DFT results

Calculations on an ordered monolayer of the thiol C6H5F9S (R-SH → RS* + ½ H2, R = 1H,1H,2H,2H-perfluorohexyl) on bare Cu(100) (3.16 molecules per nm², 1 per cell) with optB88-vdW on rev-vdW-DF2 geometries (remark: not checked against measurements; without the metal adatoms that real thiolates bind) yield a ΔE_rxn per molecule (vs uncoated surface + gas, negative if favourable) of -2.04 eV.
Calculations on gaseous LaPhCl2 (name: dichloro(phenyl)lanthanum) with ωB97X-D3(BJ) yield a lanthanum–carbon distance (centre to ligand) of 2.431 Å, a lanthanum–chlorine distance (centre to ligand) of 2.608 Å, a smallest angle between La–C and La–Cl bonds at the same La atom of 114 deg, a widest C–La–Cl angle of 116 deg and an angle between two La–Cl bonds of 121 deg.
With DFT (r2SCAN), we obtain for a Ga atom (bonded to 4 O at 1.82 to 1.85 Å) in amorphous indium gallium zinc oxide with an atomic ratio of In:Ga:Zn = 1:4:1 (non-defective cell, melt-quench realization 8) (remark: such values missed their lab check; a learned potential made the glass) a ⁷¹Ga quadrupolar coupling constant C_Q of 11.3 MHz and a η_Q of 0.34.
With DFT (r2SCAN), we obtain for an O atom (bonded to 2 Ga and 1 Zn; 4.00 Å from the defect) at an O vacancy with one H 2.8 Å away (charge -1; as H on metal; the missing O was bonded to 2 Ga and 1 Zn; the metals nearest to the vacant site are Ga at 1.5 Å, Ga at 1.5 Å, Zn at 2.6 Å, Ga at 3.5 Å and Zn at 3.5 Å) in amorphous oxide of Ga and Zn in the atomic ratio 2:1 (remark: not checked against measurements; a learned potential made the glass; metals trap two of the electrons; without the cell's charged background, about 0.2 eV higher per unit of positive charge; with the core hole its sign may differ) an O 1s binding energy shift in the initial-state approximation, relative to the O mean in the pristine film of 0.09 eV and an initial-state chemical shift of the O 1s XPS binding energy from the same atom's defect-free value of -0.18 eV.
With DFT-PBEsol, we obtain for the band of the rock of CH3 bonded to C (mixed with the Hf-N stretch of N bonded to two C and Hf; rock of CH2 bonded to C and N; the lower in wavenumber of 2 such; one mode per cell) at the reacting site after the step Si-H* + Hf(NEt2)4 → Si-Hf(NEt2)3* + HNEt2 on hydrogen-terminated silicon (100)-(2×1) with one hydrogen atom at each end of every dimer (simulation cell of 1.2 nm²) (remark: not checked against measurements; the product may have lower forms) an IR intensity per cell with the field normal to the surface of 0.0 km/mol.
With PBEsol with a finer k-mesh on r2SCAN+rVV10 geometries, we obtain for an orthorhombic (Pca2_1) Hf0.5Zr0.5O2(001) ferroelectric capacitor with W(110) electrodes at zero bias (8 cation planes thick, ordered alloy, bcc W strained to fit the film, abrupt single-domain model, polarization counted from cubic fluorite, with 1/2 O added for each outermost cation at its top interface, at the top electrode) (remark: the same calculation in r2SCAN+rVV10 missed its lab check; includes any change in the interface's bonding) an n-type Schottky barrier for P away from the electrode relative to P toward it of 0.10 eV.
Calculations on SiGe (F-43m) with Cd on 3.12% of the Ge sites (7.3×10²⁰ cm⁻³) (ordered alloy, periodic array of neutral dopants, at the undoped r2SCAN lattice, no spin-orbit coupling) with DFT (r2SCAN) (remark: not checked against measurements) yield an energy separation of the L valley from the lowest conduction band minimum in the undoped crystal of 0.421 eV and a change with doping in the height of the L valley above the conduction band edge of 0.012 eV.
With DFT (r2SCAN), we obtain for an O atom (bonded to 3 In and 1 Ga; 3.71 Å from the defect) at interstitial H (charge +1; as a hydroxyl; nearest metals Ga at 2.3 Å, Zn at 2.5 Å, In at 2.6 Å, Ga at 3.0 Å and In at 3.2 Å) in amorphous indium gallium zinc oxide with an atomic ratio of In:Ga:Zn = 2:3:1 (remark: such values missed their lab check; a learned potential made the glass; the sign means little, as η is near 1) a ¹⁷O quadrupole coupling constant (C_Q) of 1.93 MHz and a η_Q of 0.92.
Calculations on gaseous As(NH2)(OtBu)2⁺ (doublet, cation of: aminobis(tert-butoxy)arsine) with ωB97X-D3(BJ) yield a Hirshfeld charge of the arsenic atom of 0.63 e, a total Hirshfeld charge of the coordinated NH2 group of 0.13 e, a least positive Hirshfeld charge on one tert-butoxo ligand of 0.11 e, a most positive Hirshfeld charge on one tert-butoxo ligand of 0.13 e, an As Hirshfeld spin population of 0.42 and a spin population of the amido fragment from Hirshfeld analysis of 0.23.
With B3LYP-D4/C-PCM, we obtain for the fourth transition state in the aqueous cleavage of the Si-O bond of Si(NH2)3-OSiH3 (a cluster model of silicon oxynitride) by HF2⁻ with NH4⁺ (3 further explicit waters, etchant at 1 mol/L, its parts already together, associative path; at this point: Si-O breaks and H transfer) a Si–O_LG distance (LG: leaving group) of 2.812 Å and an imag. freq. (abs. value) of 53 cm-1.
Calculations on Al-site B in cubic ordered AlSb0.125As0.875 (F-43m) (ordered alloy, 16e site, 3 As + 1 Sb neighbours at a mean 2.49 Å) with hybrid DFT (HSE06) yield a shortest B–As bond length, q = 0 of 2.17 Å and a Δr(B) from the lattice site, q = 0 of 0.03 Å.
With rev-vdW-DF2, we obtain for tungsten at the coincidence interface joining Rh(111) to a graphene bilayer (one solute atom per 0.81 nm², matched at 13:16 surface cells, rotated by 13.9°, graphene strained by -1.6% and -1.6%) (remark: the same calculation in r2SCAN missed its lab check; an idealized interface, with no sites tried inside the graphene) a solute-induced change in the work of separation per solute atom in the Rice-Wang model, solute on the Rh side after fracture (negative = embrittling) of 0.02 eV.
With DFT (r2SCAN), we obtain for oxygen vacancy in amorphous indium–aluminum–zinc oxide (In:Al:Zn atomic ratio 3:1:2) (averaged over sites) (remark: a learned potential made the glass; not checked against measurements) an E_a,min (single vacancy hop, q = +2) of 0.60 eV.
With hybrid DFT (HSE06), we obtain for Sn on Y's site in cubic Y2O3 (Ia-3) (charge 0, spin 1/2, on the Y site with 6 O at a mean 2.28 Å, about S6 symmetry, nucleus: Y with 6 O at 2.25 to 2.33 Å, 3.51 Å from the atom with the most spin, mean of 6 alike) (remark: this charge is never the stable one; the isotropic part lacks core polarization) a ⁸⁹Y isotropic hyperfine coupling constant of -2.68 MHz and a ⁸⁹Y dipolar hyperfine coupling constant T (A∥ = A_iso + 2T) of -0.11 MHz.
With DFT (r2SCAN), we obtain for CoSi2(111) (Si-terminated)/3C-SiC(111) (Si-terminated) CSL interface with Cu in place of Co (1 solute per 1.10 nm², 9:13 surface unit cell match, twist angle 13.9°, SiC strain 1.5% and 1.5%) (remark: this method missed its lab check; an idealized interface, with no sites tried inside the SiC) a Rice-Wang ΔW_sep per solute, solute retained on the cleaved CoSi2 surface (< 0 embrittling) of -0.34 eV and a segregation-induced change in W_sep per unit area (solute staying on the CoSi2 fracture surface) of -0.05 J/m^2.
Calculations on a defect pair of O-site N and the Li interstitial in monoclinic HfO2 (charge -1, spin 1/2, on the O site with 4 Hf at a mean 2.20 Å, about C1 symmetry, nucleus: O with 1 Li at 2.03 Å and 4 Hf at 2.14 to 2.30 Å, 3.93 Å from the atom with the most spin) with DD-PBE0 on HSE06 geometries (remark: this charge is never the stable one) yield a ¹⁷O A_iso of -7.09 MHz, a ¹⁷O anisotropic HFCC A_aniso (A∥ = A_iso + 2A_aniso) of -3.93 MHz, a nuclear quadrupole coupling constant of ¹⁷O of 1.04 MHz and a net unpaired spin inside the atomic Voronoi polyhedron of 0.031 electrons.